Computed values

HSE06 run on CsHgBrI2 (1 0 0) surface (space group P2_1/m, #11), t_film = 7.8 Å finished: IP = 6.52 eV
r²SCAN+D3(BJ)-ATM run on MgAl2O4 (space group Cmcm), Ag substituting for Mg, 1 in 10 finished: total magnetic moment per cell = 1 Bohr magnetons, largest single-site spin moment (m_max) = 0.454 Bohr magnetons
PBEsol run on La13Zn2 (space group P-1, #2), Cd incorporated on the Zn sublattice, sublattice concentration 1/4 finished: density of states N(E) averaged over approximately E_F ± 0.4 eV = 1.374 states/eV per atom
r²SCAN run on MgRh2Si (1 1 0) surface (space group Fm-3m, #225), t_film = 6.3 Å finished: mean nearest-neighbour distance = 2.510 Å, separation of the film's two opposite outermost atomic planes = 5.078 Å, separation of the closest pair of atoms = 2.453 Å
rev-vdW-DF2 run on Ti2PdAl8 (space group P4/mmm, #123) finished: density of states N(E) averaged over approximately E_F ± 0.4 eV = 0.495 states/eV per atom
r²SCAN run on Ta2BP (space group P6_3/mmc, #194) finished: density of states N(E) averaged over approximately E_F ± 0.2 eV = 0.204 states/eV per atom
PBEsol+D3 run on Sb2SSe2 (space group R3m), sheet, 3 layers (remark: doubtful: the smearing may have much effect on the result) finished: E_vac − E_CBM = 5.96 eV
HSE06 run on TiMnRh2 (space group P4/mmm), (110) surface, 4.3 Å film (remark: doubtful: it includes the strain energy of another functional's geometry) finished: specific surface energy = 2.04 J/m²
LDA run on gamma-manganese dioxide (0 0 1) surface (space group C2/m, #12), t_film = 19.6 Å (remark: not the ground state; doubtful: it includes the strain energy of another functional's geometry) finished: specific surface energy = 1.02 J/m²
r²SCAN run on YTiAu6 (space group Pmm2, #25), neutral Y monovacancy, 32 atoms/cell finished: mean outward displacement of first-shell atoms from the defect site = -0.099 Å, greatest distance moved by any host atom = 0.186 Å
PET-OMAD-S (machine-learned potential) run on Pt2Pd7 (10-10) surface (space group P-62m, #189), t_film = 13.1 Å finished: specific surface energy = 1.60 J/m²
PBEsol run on HfGaAl2 (space group I4/mmm, #139) finished: density of states N(E) averaged over approximately E_F ± 0.4 eV = 0.306 states/eV per atom
r²SCAN run on K2MoO3S (space group C2/m), neutral S vacancy, 28-atom cell finished: calculated HOMO-LUMO energy gap ΔE_HL = 1.339 eV
rev-vdW-DF2 run on BaCdPCl (space group R3m) finished: lattice parameter a = 4.431 Å, cell length c = 20.65 Å, calculated density = 4.485 g/cm^3, mean nearest-neighbour distance = 2.837 Å, mean nearest-neighbour (NN) distance of chlorine for a coordination number of 3 = 3.046 Å
r²SCAN run on In2Au2Sn (0 1 0) surface (space group P2_1/m, #11), t_film = 9.4 Å (remark: doubtful) finished: density of states N(E) averaged over approximately E_F ± 0.2 eV = 0.462 states/eV per atom
TASK run on BaRuIrGe2 (1 0 0) surface (space group I-4m2, #119), t_film = 4.3 Å (remark: doubtful) finished: density of states N(E) averaged over approximately E_F ± 0.2 eV = 0.800 states/eV per atom